Simulation summary

Task: estimate the DFT (PBEsol) result for orthorhombic MgCd2Hg2Te5 (space group Imm2).
Answer: volume per atom 34.1 Å^3/atom

Task: estimate the DFT (PBEsol) result for rhombohedral Hf2ZnN (space group R-3m) ((0001) biaxial strain, ε = -1.2%).
Answer: lowest ω_opt(Γ) (< 0 if imaginary) 115.1 cm⁻¹

Task: estimate the HSE06 hybrid DFT result for monoclinic Sr2Ca2Mg2AsP3 (space group Cm).
Answer: shortest bond length from Sr to its first coordination sphere 3.111 Å and maximum first-shell Sr–neighbour separation r_max 3.241 Å

Task: estimate the PET-OMat-S (machine-learned potential) result for rhombohedral ordered AlP0.5As0.5 (space group R-3m) ((0001) biaxial strain, ε = +2.4%).
Answer: volume per atom 17.9 Å^3/atom

Task: estimate the PET-MAD-S 1.6 (machine-learned potential) result for tetragonal TiRh2In (space group P4/mmm) (remark: doubtful: it relaxed to a cell whose proportions differ from the given one's by over 8%; without LO-TO splitting).
Answer: highest phonon wavenumber at q = 0 (without LO–TO splitting) 269 cm⁻¹

Q: What does BEEF-vdW give for monoclinic ordered VI1.25Br0.75 (space group Cm) (remark: not the ground state)?
A: The largest on-site spin moment is 2.710 μB and the VI2–VBr2 mixing energy (P-3m1 endmembers as reference) is 10.42 meV/atom.

Q: What does r2SCAN meta-GGA give for trigonal YScZn2Ga2 (space group P-3m1)?
A: The bulk resistivity × MFP, c direction is 33.13 10⁻¹⁶ Ω m².

Task: estimate the r2SCAN meta-GGA result for rhombohedral SnGe4Se4Te (space group R3m) ((0001) biaxial strain, ε = -0.75%).
Answer: strain-induced change in total energy 0.681 meV/atom and mean in-plane stress σ_∥ (positive = tensile) -0.565 GPa

Q: What does rev-vdW-DF2 give for LiO8 (space group Cm) (at 1.5 GPa)?
A: The mean density of states in a window of roughly ±0.2 eV centred on E_F is 0.296 states/eV per atom.

Q: What does r2SCAN meta-GGA give for AgGa2SbTe2 (space group I-4m2) (on the lattice of AgGa2AsTe2)?
A: The computed E_g^dir is 0.276 eV.

Task: estimate the HISS result for tetragonal Y2RuAgC (space group P4/mmm).
Answer: volume per atom 19.1 Å^3/atom

Task: estimate the PET-OMat-S (machine-learned potential) result for orthorhombic LaO2 (space group Immm).
Answer: mean phonon thermal conductivity κ_ph at a temperature of 300 K 7.108 W/mK and mean κ_lat of the monoisotopic crystal at room temperature 7.113 W/mK

Q: What does SOGGA give for monoclinic SrHfP2O8 (space group C2/m)?
A: The computed E_g^dir is 4.709 eV.

Q: What does PBE0 give for orthorhombic InGa2Al2As5 (space group Imm2)?
A: The computed E_g is 2.23 eV.

Q: What does DFT (PBEsol) give for monoclinic InGaAlVAs4 (space group Pm) (uniaxial strain ∥ [100]: +2.4%, transverse dimensions constant) (remark: without LO-TO splitting)?
A: The highest phonon wavenumber at q = 0 (without LO–TO splitting) is 333 cm⁻¹.

Task: estimate the B3LYP result for orthorhombic ordered In0.8Al0.2As (space group Imm2).
Answer: computed E_g 0.91 eV

Q: What does LAK give for tetragonal HfRh6Ga (space group P4/mmm)?
A: The mean density of states in a window of roughly ±0.2 eV centred on E_F is 0.726 states/eV per atom.

Task: estimate the DFT (PBEsol) result for orthorhombic Ni5As (space group Cmmm) (remark: without LO-TO splitting).
Answer: highest phonon wavenumber at q = 0 (without LO–TO splitting) 293 cm⁻¹

Task: estimate the r2SCAN meta-GGA result for orthorhombic ordered In0.25Al0.75P (space group Pmm2).
Answer: volume per atom 21.7 Å^3/atom

Task: estimate the DFT-LDA result for orthorhombic CaYZn4 (space group Immm) (remark: doubtful: it includes the strain energy of another functional's geometry).
Answer: formation enthalpy -0.33 eV per atom

Q: What does PET-OMAD-S (machine-learned potential) give for monoclinic Hg4SSe2Te (space group C2/m) (at the lattice parameters of Sn4SSe2Te)?
A: The lowest ω_opt(Γ) (< 0 if imaginary) is -81.41 cm⁻¹.

Task: estimate the DFT (PBEsol) result for tetragonal W8Al3C (space group P422).
Answer: formation enthalpy 0.29 eV per atom

Task: estimate the r2SCAN meta-GGA result for monoclinic Cd5ZnSeS3Te2 (space group Cm) (ε_biax = -3% in the (010) plane, all other strains zero).
Answer: lowest ω_opt(Γ) (< 0 if imaginary) 26.44 cm⁻¹

Q: What does r2SCAN meta-GGA give for tetragonal GaAl2N3 (space group I4/mmm) ((001) biaxial strain, ε = -1.6%)?
A: The out-of-plane strain normal to (001) is 1.450 %.

Q: What does PBEsol+D3(BJ) give for rhombohedral Cs2Na2CdP2 (space group R-3m)?
A: The computed E_g^dir is 0.812 eV.

Q: What does r2SCAN meta-GGA give for monoclinic NaAlS2 (space group C2) (at the lattice parameters of NaAlSe2)?
A: The static dielectric constant κ is 4.7.

Task: estimate the HSE06 hybrid DFT result for KLiCu2Br4 (space group I222) (remark: without LO-TO splitting).
Answer: highest phonon wavenumber at q = 0 (without LO–TO splitting) 300 cm⁻¹

Q: What does DFT (PBEsol) give for cubic magnesium iron hydride (space group Fm-3m) (at 5 GPa)?
A: The Hill shear modulus is 73.45 GPa, the E_VRH is 178.3 GPa, the elastic stiffness c11 is 199.6 GPa, the elastic stiffness c12 is 55.87 GPa and the elastic stiffness c44 is 74.51 GPa.

Task: estimate the DFT (PBEsol) result for orthorhombic La2CuAuZn4Ge2 (space group Amm2).
Answer: mean density of states in a window of roughly ±0.4 eV centred on E_F 0.400 states/eV per atom

Q: What does r2SCAN-L give for BaCaCu2P2 (space group P-3m1)?
A: The volume per atom is 20.6 Å^3/atom.

Q: What does rSCAN give for cubic Sr3CaAu (space group Pm-3m)?
A: The formation enthalpy is -0.33 eV per atom.

Task: estimate the DFT (PBEsol) result for tetragonal Mg2ZnO3 (space group I4/mmm) (at 8 GPa).
Answer: volume per atom 9.1 Å^3/atom